First-principles data

reaction RuO(Cp)* → Ru(Cp)* + O* on Ru(10-15) / rev-vdW-DF2 / Ru–O distance in the transition state, breaking bond: 2.25 Å / ν_imag of the transition state (magnitude, slab frozen): 9 cm-1 / Bader charge on the adsorbate in the transition state (net): -0.87 e / change in forward activation energy on including zero-point energy: -0.03 eV
OH adsorbed on Si/Ti-terminated C54-TiSi2(131) (axes a < b < c) / r2SCAN+rVV10//rev-vdW-DF2 (remark: the same calculation in rev-vdW-DF2 missed its lab check) / ΔEf [H2O(g)/H2(g) reference]: -1.55 eV
the aqueous cleavage of the Si-C bond of Si(OH)3-CH(SiH3)2 (a cluster model of SiC or SiCO) by F⁻, 3 further explicit waters, etchant at 1 mol/L, associative path / ωB97M-V/SMD//B3LYP-D4 (remark: this method missed its lab check) / Gibbs free energy barrier at 25 °C (largest rise from the reactants or any preceding minimum): 107.0 kJ mol⁻¹ / decadic logarithm of the Eyring–Polanyi rate per bond in s⁻¹ at 25 °C with etchant at 1 mol dm⁻³: -5.9 / Eyring log(k2/M⁻¹ s⁻¹) per bond at 25 °C and infinite dilution: -5.9
a-HfO2 with a surface OH coverage of 6.7 per nm², reaction Hf(NMe2)4 → HfC8H24N4(H)* (in which the surface's O-H bond parts, with what it took from the surface in brackets; Hf(NMe2)4 = tetrakis(dimethylamido)hafnium) at a full inhibitor layer of bis(dimethylamino)dimethylsilane (bound by SiMe2(NMe2)2 + H* → SiC4H12N* + C2H7N; 1.7 per nm²), less one molecule per cell,, 1.19 nm² cell / r2SCAN+rVV10 (remark: one patch of a glass that a learned potential made; other bonds change too) / length of the reacting N–H bond in the transition-state structure: 1.29 Å / length of the reacting O–H bond in the transition-state structure: 1.21 Å
transition state for the oxidative addition reaction Pt(CH3)2(CO)2 + NH3 → PtH(CH3)2(NH2)(CO)2 in the gas phase, singlet path / ωB97X-D3(BJ) / magnitude of the imaginary wavenumber: 1354 cm-1 / Hirshfeld fragment charge (first reactant): 0.10 e
I_S defect in a free-standing 1T-SnS2 monolayer / rev-vdW-DF2 (remark: a carrier spreads over the cell; not checked against measurements) / neutral defect formation energy (solid iodine and α-sulfur references): 0.60 eV
gaseous [Mg(iBu)2]2 / PBE0-D3(BJ) / shortest Mg-C bond in the coordination sphere of the central atom: 2.100 Å / longest Mg–C distance from central atom to ligand: 2.276 Å / q(Mg) of the central atom, IAO: 1.43 e / central-atom Mg charge from Bader charge analysis: 1.62 e / M···M distance (M = central atom): 2.710 Å
amorphous In-Ga oxide (In:Ga = 1:1), O atom (bonded to 3 In and 1 Ga at 1.94 to 2.44 Å), defect-free, quenched sample 2 / HSE06 on r2SCAN geometries (remark: such values missed their lab check; a learned potential made the glass) / ¹⁷O quadrupolar coupling constant C_Q: 3.75 MHz
interstitial O2 molecule in 4:1:1 amorphous In-Ga-Zn oxide (ratio In:Ga:Zn), at a site beside a void where it rests at charge 0 as a triplet O2 molecule, with O bonded to no metal, and O bonded to no metal / HISS (remark: a learned potential made the glass; not checked against measurements, and a related check on crystals missed; one site in one model) / transition level (0/-2) below Ec: 1.34 eV / acceptor level (0/-1) below Ec: 1.46 eV / double acceptor level (-1/-2) below Ec: 1.22 eV
F adsorbed on Si(111):Cl, one Cl per top Si atom, coverage 0.87 per nm² / r2SCAN+rVV10 (remark: a bond of the surface opens) / E_def,surf: 2.25 eV / interaction energy (E_int) of the distorted fragments, adsorbate and surface: -5.17 eV / adsorption energy contribution from nonlocal vdW correlation: -0.11 eV / ΔZPE_ads: 0.07 eV / highest harmonic ν̃ of the adsorbate: 788 cm-1
adsorbate layer of AlF on Al3Ti(110) with Al termination, 1.4 nm² cell / rev-vdW-DF2 (remark: lies above a mixture of thinner and denser layers in rev-vdW-DF2) / surface work function at 4.3 adsorbates/nm²: 5.20 eV / average Bader charge per adsorbate at a coverage of 4.3 nm⁻²: -0.09 e
amorphous In-Ga-Zn oxide (In:Ga:Zn = 5:1:6), O atom (bonded to 2 In and 2 Zn; 3.75 Å from the defect) at an O vacancy holding one H (charge -1; as H on metal; the missing O was bonded to 2 In and 2 Zn; nearest metals In at 1.6 Å, In at 1.9 Å, In at 2.5 Å, Zn at 2.5 Å and Zn at 2.8 Å) / r²SCAN (remark: such values missed their lab check; a learned potential made the glass; it may ionize in a larger cell; metals trap two of the electrons, and in HSE06 such forms are almost never as stable as charge +1; includes a lasting rearrangement of the glass) / ¹⁷O quadrupolar coupling constant C_Q: 2.98 MHz / asymmetry parameter η of the electric field gradient tensor: 0.80
antipolar Pbca phase of ZrO2 with Ca substituted on 3.12% of the cation sites and 1.56% of the O sites vacant for charge compensation, clamped to the polar phase's (001) plane at +3% biaxial strain, in its own lowest orientation, one quasi-random Zr31CaO63 cell / r²SCAN (remark: not checked against measurements) / shortest pseudocubic lattice parameter: 4.936 Å / bpc (apc ≤ bpc ≤ cpc): 5.228 Å / longest edge of the pseudocubic cell: 5.447 Å
gas-phase reaction ZnMe2 + HF → ZnMeF + CH4 / CCSD(T)//PBE0-D3(BJ) (remark: not checked against measurements; the barrier from the reactants' complex may be much higher) / one-step barrier height in enthalpy at 298 K with respect to the free reactants: 38.7 kJ mol⁻¹
hydroxylated wurtzite ZnO(0001), with 5.6 bridging OH per nm², C atom (in CH3; bonded to 3 H, and to Zn of the surface) of reacted InMe3 (split into C2H6In (on O) and CH3 (on Zn)), coverage 0.92 per nm² / HSE06 ΔSCF on r2SCAN+rVV10 geometries (remark: its lab check passed, but had no case like this; the slab has an unscreened polarization field; the slab's own field lowers the top's lines by roughly 0.2 eV against the substrate's; other products may be lower) / C 1s binding energy (referenced to the vacuum level of the adsorbate-free surface, calibrated to one measured line): 286.06 eV
germanium (100)-(2×1) surface with one OH group and one hydrogen atom per dimer and the groups lined up on one side of the row, band of the rock of CH3 bonded to N (the 2nd highest in wavenumber of 3 such; 3 modes per cell) at the reacting site after the step O-H* + Hf(NMe2)4 → O-Hf(NMe2)3* + HNMe2, 1.3 nm² cell / rev-vdW-DF2 (remark: not checked against measurements; the product may have lower forms) / IR band intensity per simulation cell (electric field along the surface normal): 3.0 km/mol